compound; space group; theory; remark; top optical phonon [cm⁻¹]
SnGeSe4; Cmmm; MACE-MPA-0 (machine-learned potential); "doubtful: it relaxed to a cell whose proportions differ from the given one's by over 8%; without LO-TO splitting"; 161